{"compound": "free-standing (001) slab of monoclinic (P21/c) HfO2 with 2 cation layers", "system": "H2O uptake: 2 per 26 Å² per face", "method": "r2SCAN+rVV10", "remark": "not checked against measurements", "interlayer separation Δz between cation planes 1 and 2 (plane 1 at the surface, two-face average) [Å]": 2.638}
{"compound": "AlH2(N(CH3)3) on Mo(110)", "method": "r2SCAN+rVV10//rev-vdW-DF2", "remark": "the same calculation in rev-vdW-DF2 missed its lab check; some starts fell apart, so it may be short-lived", "E_form using solid Al and CH4, NH3 and H2 gases as references [eV]": -0.37}
{"compound": "gaseous TiCpCl", "system": "name: chloro(cyclopentadienyl)titanium", "method": "B2GP-PLYP-D3(BJ)//ωB97X-D3(BJ)", "remark": "not checked against measurements; a ground state's spin is unsure", "adiabatic EA [eV]": 0.53, "E(neutral) − E(anion) at the anion's equilibrium geometry [eV]": 0.56}
{"compound": "P substituting for Al at the Σ5 (210)[001] symmetric tilt grain boundary in L12 Al3Sc", "system": "0.89 solute atoms per nm²", "method": "RPBE", "remark": "not checked against measurements", "segregation energy from the same sort of site in bulk Al3Sc (negative if bound) at the most stable site [eV]": -0.86}
{"compound": "bare RuAl(110)", "system": "surface Ru atom (bonded to 6 Al and 4 Ru, and to C of the adsorbate; 0.1 Å above the adsorbate-free surface's top heavy atom; Ru-Al 2.54 to 2.64 Å, Ru-Ru 2.92 to 3.11 Å, Ru-adsorbate C 2.29 Å) beside reacted W(CO)6 (split into C4O4W (on Al and Ru) and 2 × CO (on Ru)), coverage 1.00 per nm²", "method": "r2SCAN ΔSCF on r2SCAN+rVV10 geometries", "remark": "its lab check passed, but had no case like this; its calibration, in a metal, may not carry over; other products may be lower", "Ru 3d5/2 core-electron binding energy (CEBE) from EF on a scale anchored to one measured line [eV]": 278.60}
{"compound": "diamond cubic elemental silicon", "space_group": "Fd-3m, cubic", "system": "nearest-neighbor H_{i}–Pt_{Si} pair, charge 0, spin 1/2, about Cs symmetry, nucleus: Pt with 1 H at 1.62 Å and 4 Si at 2.37 to 2.38 Å, part of the defect and with the most spin", "method": "r2SCAN on HSE06 geometries", "net spin within the atom's Voronoi cell [electrons]": 0.188}
{"compound": "bare W(110) surface", "system": "reaction HfCp(NMe2)3 → C11H22HfN3* + H* (by C-H scission; HfCp(NMe2)3 = (cyclopentadienyl)tris(dimethylamido)hafnium) at a full inhibitor layer of methanethiol (bound by MeSH → CH3S* + ½ H2; 8.1 per nm²), at a gas pressure of 10 Pa, in a 1.48 nm² simulation cell", "method": "transition-state theory on optB88-vdW//r2SCAN+rVV10", "remark": "not checked against measurements; a product has no bond to the surface, and might desorb; with estimated vibrations", "log10(net TOF / s⁻¹) at 150 °C, without competing reactions": -41.2, "log10(net TOF / s⁻¹) at 250 °C, without competing reactions": -34.7, "log10(net TOF / s⁻¹) at 350 °C, without competing reactions": -30.3}
{"compound": "zinc blende AlN with Ca on 16.7% of the cation sites and Hf on 16.7% of the cation sites", "system": "stress-free, one quasi-random Al32Ca8Hf8N48 cell", "method": "DFT (PBEsol)", "remark": "not checked against measurements", "unit-cell dimension a [Å]": 4.600}